Simulation summary

r2SCAN+rVV10 predicts that the etch step *HfF4 + *O + HF(g) + HF(g) → *HfF4-F + *O-H + HF(g) (HF splitting its H-F bond over HfF4 and O, with a second HF as the proton's relay) on F-terminated m-HfO$_2$($\bar{1}$11) (18.3 F nm⁻²) (at a site where one Hf atom starts bonded to O at 1.96, O at 1.98, O at 2.22, F at 2.01, F at 2.05, F at 2.14, F at 2.34 Å, 1.31 nm² cell) (remark: the surface is metastable, as it has a lower form) has a transition-state Bader charge of the reacting Hf atom of 2.84 e and a transition-state Bader charge of the reacting O atom of -1.34 e.
r2SCAN+rVV10 gives the etch step (*O)3HfF + HCl(g) → (*O)2HfClF···*OH (HCl adding across the Hf-O back bond; Hf in place of the reacting Si atom) on hydroxylated (101) face of α-cristobalite (SiO$_2$) bearing 4.9 Q³ silanols per nm² (1.63 nm² cell) (remark: charges from the smooth valence density) a transition-state Bader charge q of the reacting hafnium atom of 2.64 e, a transition-state Bader charge q of the reacting oxygen atom of -1.45 e, a transition-state Bader charge q of the reacting chlorine atom of -0.47 e and a transition-state Bader charge q of the reacting hydrogen atom of 0.46 e.